Calculated properties

GeMoSi7W3 in Amm2, +3% biaxial strain in the (010) plane by DFT-PBE → density of states within about 0.4 eV of the Fermi level 0.206 states/eV per atom, energy relative to the unstrained cell 34.32 meV/atom, mean in-plane stress, positive in tension 12.37 GPa
NbZrP in Pnma by DFT-PBEsol → density of states within about 0.4 eV of the Fermi level 0.592 states/eV per atom
Al5Cu6 in C2/c, +3% biaxial strain in the (001) plane, other dimensions held by DFT-PBEsol → density of states within about 0.4 eV of the Fermi level 0.351 states/eV per atom, mean in-plane stress, positive in tension 6.544 GPa
C3Nb2Ta in P2/m by DFT-r2SCAN → density of states within about 0.4 eV of the Fermi level 0.333 states/eV per atom
W2V2Se3Te5 in P3m1, spins ferromagnetic by LAK → density of states within about 0.4 eV of the Fermi level 0.277 states/eV per atom, spin polarisation near the Fermi level 16.32 %, largest spin moment on one atom 1.214 μB
Al4C5Zr2 in R-3m, -0.75% biaxial strain in the (0001) plane by DFT-r2SCAN → density of states within about 0.4 eV of the Fermi level 0.153 states/eV per atom, energy relative to the unstrained cell 2.043 meV/atom, mean in-plane stress, positive in tension -3.725 GPa
AsGa2N in Cm by DFT-r2SCAN → density of states within about 0.4 eV of the Fermi level 0.054 states/eV per atom
Ge2NbTi in Pmmm, on the lattice of HfTiGe2 by DFT-PBE → density of states within about 0.4 eV of the Fermi level 0.650 states/eV per atom
CoNiRu2Si8 in P2/m by DFT (LDA) → density of states within about 0.4 eV of the Fermi level 0.371 states/eV per atom
NbSe8W3 in Imm2, at 6 GPa by PBE+D3(BJ) (remark: doubtful) → density of states within about 0.4 eV of the Fermi level 0.259 states/eV per atom
Mn3NPt in P-4m2, -1.2% biaxial strain in the (001) plane by DFT-PBEsol → density of states within about 0.4 eV of the Fermi level 0.842 states/eV per atom, largest spin moment on one atom 2.699 μB, energy relative to the unstrained cell 3.798 meV/atom, mean in-plane stress, positive in tension -4.554 GPa
Ir3Ru4 in P3m1, +1.5% uniaxial strain along [11-20], other dimensions held by DFT (LDA) → density of states within about 0.4 eV of the Fermi level 0.896 states/eV per atom
O6RuSr2Zr in P4/mbm by DFT-PBEsol → density of states within about 0.4 eV of the Fermi level 0.364 states/eV per atom
NbS3SeW in C2/m by PBE+D3(BJ) (remark: doubtful) → density of states within about 0.4 eV of the Fermi level 0.463 states/eV per atom
Si6C5Ge in P3m1 by rev-vdW-DF2 (remark: doubtful: the average over energy may be far from the value at the Fermi level itself, and can even change the other way) → density of states within about 0.4 eV of the Fermi level 0.147 states/eV per atom
HfSi8Ta2Ti in Pm, -3.6% biaxial strain in the (001) plane by LAK → density of states within about 0.4 eV of the Fermi level 0.361 states/eV per atom